The reaction O-[C4H12NSi]* + MoOCl4 → O-MoOCl3* + [C4H12NSi]Cl at a full inhibitor layer of bis(dimethylamino)dimethylsilane (bound by SiMe2(NMe2)2 + H* → SiC4H12N* + C2H7N; 1.8 per nm²), less one molecule per cell, on amorphous Al₂O₃ with 7.2 OH/nm² (1.11 nm² supercell) was studied in r2SCAN+rVV10 (remark: not checked against measurements; an unconfirmed saddle; one patch of a glass that a learned potential made; other bonds change too; the slab has a lower form), where its transition-state energy (relative to the separated reactants) equals -0.65 eV and its activation barrier (from the adsorbed state) equals 0.41 eV. the gas-phase dissociation MePO3H2⁺ → PO(OH)2 + CH3⁺ (parent molecule: methylphosphonic acid) was studied in ωB97M-V//ωB97X-D3(BJ) (remark: not checked against measurements), where its dissociation energy at 0 K equals 3.63 eV. A Zn atom (bonded to 4 O; 3.57 Å from the defect) at an O vacancy holding one H (charge +1; as H on metal; the missing O was bonded to 3 In and 1 Zn; nearest metals Zn at 2.0 Å, In at 2.2 Å, In at 2.2 Å, In at 2.7 Å and Zn at 3.3 Å) in amorphous In-Zn oxide (In:Zn = 1:1) was studied in LAK on r2SCAN geometries (remark: such values missed their lab check; a learned potential made the glass), where its quadrupole coupling C_Q of ⁶⁷Zn equals 29.4 MHz. An Alᵢ center in Al₂Sc (No. 227) was studied in PBEsol + defect scattering theory (remark: not checked against measurements; a host atom left its site as it relaxed), where its residual resistivity in the dilute limit equals 26.0 μΩ cm per at.%. Within optB88-vdW//rev-vdW-DF2, SiCl adsorbed on Si-precovered Rh(111) with 15.9 Si atoms per nm² (surface cell area 1.01 nm²) (remark: the same calculation in rev-vdW-DF2 missed its lab check on clean surfaces) is found to have a formation energy (against SiH4(g), HCl(g) and H2(g)) of -1.14 eV and a change in adsorption energy from the clean surface (positive if weaker) of 1.65 eV. Chlorine at the ruthenium position in Ru₂Si (Pnma, #62) (Ru (4c), 1NN: Si, 2.45 Å) was studied in LAK + defect scattering theory (remark: not checked against measurements), where its residual resistivity in the dilute limit (averaged over directions) equals 48.5 μΩ cm per at.%. Within B3LYP-D4/C-PCM, the third transition state in the aqueous cleavage of the Si-O bond of Si(OH)2-O in the ring Si(OH)2O(SiH2O) (a cluster model of strained SiO2) by water (3 further explicit waters, in pure water, associative path; at this point: Si-O breaks) is found to have a Si-O distance (bond to the leaving group) of 2.259 Å and a magnitude of the imaginary frequency of 184 cm-1. The reaction [C6H6N]* + MoOCl4 → Cl* + [C6H6N]MoOCl3 at a full inhibitor layer of aniline (bound by aniline → C6H6N* + ½ H2; 4.5 per nm²) on clean TiN(100) surface (1.78 nm² supercell) was studied in rev-vdW-DF2//r2SCAN+rVV10 (remark: not checked against measurements; other bonds change too), where its reaction energy (from the separated reactants to the adsorbed products) equals -0.54 eV and its reaction energy (from the separated reactants to the separated products) equals -0.01 eV. Within r2SCAN on HSE06 geometries, the C_Si–S_Si pair in Si (charge +1, spin 1/2, about C3v symmetry, nucleus: Si with 4 Si at 2.36 Å, 7.19 Å from the atom with the most spin, mean of 3 alike) (remark: sensitive to the k-mesh; the isotropic part lacks core polarization) is found to have an isotropic ²⁹Si hyperfine coupling a of -3.99 MHz and an axial ²⁹Si hyperfine coupling b (A∥ = a + 2b) of -0.91 MHz. Ir single atom on defective free-standing 1H-WSe₂ monolayer with a four-atom vacancy (1 W + 3 neighbouring Se) cut from the upper side (adsorption from the upper side, relaxed) was studied in r2SCAN+rVV10, where its Bader charge of Ir equals -0.35 e, its Hirshfeld moment of Ir equals 0.07 μB, its net spin moment equals 1 μB, its shortest Ir-Se distance equals 2.41 Å and its shortest Ir-W distance equals 2.76 Å. Within r2SCAN on r2SCAN+rVV10 geometries, a surface Ga atom (bonded to 5 O; 1.8 Å below the surface's top heavy atom) of amorphous InGaZnO₄ with 6.9 OH groups/nm² (remark: one small patch, and a learned potential made the glass; the surface is metastable, as it has a lower form) is found to have a Bader charge of Ga (ground state) of 1.94 e and a Bader charge of Ga (with the core hole, counting its charge) of 2.33 e. Within DFT (r2SCAN), an O vacancy near the interface of orthorhombic Hf₀.₅Zr₀.₅O₂(100) on amorphous SiO₂ (3.0 Å into the orthorhombic Hf0.5Zr0.5O2 from interface 1, total charge +1, reaction: H in the O vacancy → the vacancy + H on a nearby anion) (remark: one path at one site in one model; not checked against measurements) is found to have a forward barrier of 3.03 eV, a reverse barrier of 1.10 eV and a reaction energy (final less initial state) of 1.94 eV. fluorinated MgO(111) with 13.1 bridging F atoms per nm², in which 6.6 O atoms per nm² are then each replaced by 2 F (0.92 nm² surface cell) was studied in rev-vdW-DF2//r2SCAN+rVV10 (remark: a rebuilt layer, which a real surface needn't reach), where its shift of the vacuum level from the unmodified surface (against the potential deep in the slab) equals 0.52 eV. Within HISS, a Cr_Ga center in GaN (μ_tot(q = +1) = 2 μB, μ_tot(q = 0) = 3 μB) (remark: such values missed their lab check) is found to have a vertical emission energy if radiative (electron capture at charge +1) of 1.17 eV, a vertical photoionization energy (electron release from charge 0) of 2.90 eV, a vertical emission energy if radiative (hole capture at charge 0) of 1.16 eV and a vertical photoionization energy (hole release from charge +1) of 2.89 eV. Within DFT (r2SCAN), an H atom (neighbours Zn at 1.67 Å (which has 4 O), Zn at 1.71 Å (4 O); nearest O at 2.35 and 2.45 Å) at interstitial H (charge 0; as H on metal; nearest metals Zn at 1.7 Å, Zn at 1.7 Å, Ga at 2.7 Å, Zn at 3.1 Å and In at 3.2 Å) in amorphous In-Ga-Zn oxide (In:Ga:Zn = 1:1:2) (remark: a learned potential made the glass; the structure isn't a minimum in HSE06; this form is never the stable one in HSE06) is found to have a net s spin on the atom (in its PAW sphere) of 0.143 electrons. Within optB88-vdW//r2SCAN+rVV10, the reaction O-H* + SiH3Cl → O-SiH3* + HCl on amorphous Si2N2O with 1.7 NH2, 3.4 OH and 3.4 NH per nm² (1.18 nm² cell) (remark: r2SCAN+rVV10 missed its lab check on barriers; its edge-sharing tetrahedra may be unusually reactive; one patch of a glass that a learned potential made; the slab has a lower form) is found to have an activation barrier (from the adsorbed state) of 0.67 eV and a transition-state energy (relative to the separated reactants) of 0.17 eV. Within HSE06 + Boltzmann transport with a constant mean free path, Y₃Pd₄ (No. 148) (after r2SCAN structural relaxation) (remark: not checked against measurements) is found to have a transverse orbital magnetoresistance Δρ/ρ (averaged over three axes, with field times mean free path at 100 T nm) of 2.9 %, a transverse orbital magnetoresistance Δρ/ρ (averaged over three axes, with field times mean free path at 1000 T nm) of 58 %, a longitudinal orbital magnetoresistance Δρ/ρ (averaged over three axes, with field times mean free path at 100 T nm) of 1.5 % and a longitudinal orbital magnetoresistance Δρ/ρ (averaged over three axes, with field times mean free path at 1000 T nm) of 27 %. Within HSE06-D3(BJ)//r2SCAN+rVV10 with a ωB97M-V cluster correction, the etch step (*O)SiF3 + H(g) → *OH + SiF3(g) (H• breaking the last Si-O back bond, from the O side; once the site has reacted with 2 HF) on low-cristobalite SiO₂(101) surface with 4.9 F per 100 Å² (1.63 nm² surface cell) (remark: not checked against measurements) is found to have an adsorption energy before reaction (negative if bound) of 0.01 eV, a reaction energy (from the separated reactants to the separated products) of 1.10 eV and a reaction energy (from the separated reactants to the adsorbed products, before desorption) of 0.58 eV. wurtzite-type AlN with lithium substituted on 4.17% and hafnium on 8.33% of the cation sites (σ = 0, single SQS configuration, Al₄₂Hf₄Li₂N₄₈) was studied in hybrid DFT (HSE06) (remark: not checked against measurements), where its lattice constant a equals 3.155 Å and its lattice constant c equals 4.994 Å. H interstitial near the amorphous HfO₂/amorphous Al₂O₃ interface (depth of 1.4 Å in amorphous Al₂O₃ from interface 2, 1 O neighbor(s) in charge state +1, 2 Hf neighbor(s) in charge state -1) was studied in hybrid DFT (HSE06) (remark: one site in one model; the H stays a proton, with its electrons on the stack's own atoms; not converged with the cell's size; its depth differs with its charge; this method missed its lab check), where its effective correlation energy U (charge 0) equals -2.64 eV. Within r2SCAN + a Boltzmann size-effect model, MgNi2Sn (Fm-3m) ((111) top surface, current in that plane and perpendicular to [10-1], single crystal with fully diffuse surfaces) (remark: not checked against measurements; its bulk resistivity comes from a calculation that missed its lab check) is found to have a thin-film resistivity at 295 K (5 nm thick) of 17.3 μΩ cm, a thin-film resistivity at 295 K (10 nm thick) of 13.1 μΩ cm and a thin-film resistivity at 295 K (20 nm thick) of 10.8 μΩ cm. Within rev-vdW-DF2//r2SCAN+rVV10, m-HfO₂(1̄11), initially bare, θ(HCl) = 0.8 nm⁻² (1.31 nm² surface cell) is found to have a shift of the vacuum level from the unmodified surface (against the potential deep in the slab) of 0.08 eV. Within r2SCAN+rVV10//rev-vdW-DF2, the reaction RuCl2(CO)3(g) + H2(g) → Ru(s) + 3 CO(g) + 2 HCl(g) (remark: this method missed its lab check, putting depositions too far uphill) is found to have an electronic reaction energy of 2.43 eV, a reaction free energy with each gas at 1 bar (200 °C) of 0.27 eV, a reaction free energy with each gas at 1 bar (300 °C) of -0.14 eV and a reaction free energy with each gas at 1 bar (400 °C) of -0.55 eV. Within LAK on r2SCAN geometries, an O atom (bonded to 3 In; to 4 In without the defect; 2.77 Å from the defect) at interstitial H (charge -1; as a hydroxyl; nearest metals In at 2.4 Å, In at 2.6 Å, In at 2.6 Å, In at 2.9 Å and In at 3.0 Å) in In-Zn-O in the amorphous phase (In:Zn at. ratio 5:1) (remark: such values missed their lab check; a learned potential made the glass; it may ionize in a larger cell; metals trap two of the electrons, and in HSE06 such forms are almost never as stable as charge +1; includes a lasting rearrangement of the glass; the sign means little, as η is near 1) is found to have a quadrupole coupling C_Q of ¹⁷O of 3.92 MHz.